1. FeF2·2H2O [C2/m]: r²SCAN+U+rVV10 main component Vzz of the EFG tensor at H 3.55 ×10²¹ V/m², asymmetry parameter of the electric field gradient at H 0.14, abs(CQ) for H 0.245 MHz, highest NQR transition frequency for H 0.193 MHz, main component Vzz of the EFG tensor at F -3.83 ×10²¹ V/m², asymmetry parameter of the electric field gradient at F 0.26